Calculated properties

We ran PBEsol on KCaZrNbO6 (space group F-43m) and found that its formation energy is -3.0 eV/atom.

When InGaNSb (space group P3m1) is calculated with WC (remark: doubtful: it includes the strain energy of another functional's geometry), the formation energy is 0.0 eV/atom.

We ran revPBE on rutile hafnium oxide and found that its formation energy is -3.3 eV/atom. Experiment gives HfO2 (phase not stated) a formation enthalpy of -1145.5 kJ/mol, or -3.9574 eV/atom.

We ran PET-MAD-S 1.6 (machine-learned potential) on the zinc rhenium nitride ZnReN2 (space group P6_3/mmc) (remark: doubtful: it relaxed to a cell whose proportions differ from the given one's by over 8%) and found that its formation energy is 0.0 eV/atom.

When AgCuPdSn (space group F-43m) is calculated with PBE, the formation energy is -0.1 eV/atom.

We ran PBEsol on eta-AuSn4 (space group Ccce) and found that its formation energy is -0.1 eV/atom. As measured, AuSn4 (η, Aea2) has a formation enthalpy of -38.7 kJ/mol (273 K).

When lanthanum scandate (space group P3m1) is calculated with PBEsol, the formation energy is -3.4 eV/atom.

We ran AM05 on the tungsten niobium sulfide W3NbS8 (space group P-6m2) (remark: doubtful: it includes the strain energy of another functional's geometry) and found that its formation energy is -0.9 eV/atom.

When TaMo4CN4 (space group P-6m2) is calculated with PBE, the formation energy is -0.5 eV/atom.

We ran MACE-MPA-0 (machine-learned potential) on VNb2CN2 (space group I4mm) and found that its formation energy is -0.8 eV/atom.

When B2 ZrRh is calculated with LDA (remark: doubtful: it includes the strain energy of another functional's geometry), the formation energy is -0.8 eV/atom.

When the platinum ruthenium nickel silicide PtRuNi2Si4 (space group Pm) is calculated with LDA, the formation energy is -0.6 eV/atom.

We ran LAK on the hafnium titanium molybdenum silicide HfTi2MoSi4 (space group Pmm2) (remark: doubtful: it includes the strain energy of another functional's geometry) and found that its formation energy is -0.3 eV/atom.

We ran PET-MAD-S 1.6 (machine-learned potential) on LiNbSe3 (space group C2/c) and found that its formation energy is -0.9 eV/atom.

We ran PBEsol on the sodium molybdenum oxide NaMo3O9 (space group P6/mmm) and found that its formation energy is -2.1 eV/atom.

We ran LDA on the zinc gallium aluminum sulfide ZnGaAlS4 (space group I-4) and found that its formation energy is -1.0 eV/atom.

When Ga4TeSe2S (space group R3m) is calculated with PBE+D3(BJ), the formation energy is -0.5 eV/atom.

When ordered Sn0.25Ge0.625Si0.125 (space group P3m1) is calculated with PBE (remark: doubtful: it includes the strain energy of another functional's geometry), the formation energy is 0.1 eV/atom.

When ordered Hf0.25Zr0.75S2 (space group Cmmm) is calculated with SevenNet-l3i5 (machine-learned potential) (remark: doubtful: it relaxed to a cell whose proportions differ from the given one's by over 8%), the formation energy is -1.3 eV/atom.

We ran PET-OMAD-S (machine-learned potential) on intermetallic PtAgPb (space group Imma) (remark: doubtful: it relaxed to a cell whose proportions differ from the given one's by over 8%) and found that its formation energy is 0.0 eV/atom.

We ran PBE+U on the calcium scandium vanadium oxide Ca4ScV2O9 (space group Fmm2) and found that its formation energy is -3.1 eV/atom.

When the sodium lanthanum tin oxide NaLaSn2O6 (space group P4/mmm) is calculated with PBE (remark: doubtful: it includes the strain energy of another functional's geometry), the formation energy is -2.0 eV/atom.

When ordered HgS0.5Se0.5 (space group Cm) is calculated with PBEsol (remark: doubtful), the formation energy is -0.2 eV/atom.

When layered perovskite Li2SrTa2O7 (space group I4/mmm) is calculated with PBE (remark: doubtful: it includes the strain energy of another functional's geometry), the formation energy is -2.9 eV/atom.